diamond cubic Si (Fd-3m), Sb on Si's site next to Se on Si's site, charge 0, spin 1/2, about C3v symmetry, nucleus: Sb with 3 Si at 2.54 to 2.55 Å, part of the defect, 3.94 Å from the atom with the most spin by r²SCAN on HSE06 geometries (remark: probably depends on the cell's size; rough, as it's sensitive to the k-mesh; the isotropic part lacks core polarization; in a test radical the isotropic part was over 25% off the all-electron value) → isotropic ¹²¹Sb hyperfine coupling a 182 MHz, axial ¹²¹Sb hyperfine coupling b (A∥ = a + 2b) 1.84 MHz